DFT results

When β-MgMoO4 (element: O, temperature: 1200, vacancies: 2) is calculated with PET-MAD corrected by r²SCAN+U, by classical dynamics, the log₁₀ of the oxygen self-diffusion coefficient (or its upper limit) from molecular dynamics with a DFT-corrected interatomic potential at 1200 K with 2% of O sites vacant is -7.83 cm²/s, the log O-ion conductivity (or upper bound) at 1200 K with 2% O vacancies is -2.56 log₁₀ of S/cm and the activation energy for O diffusion with 2% O vacancies from MD with a DFT-corrected potential is 0.78 eV.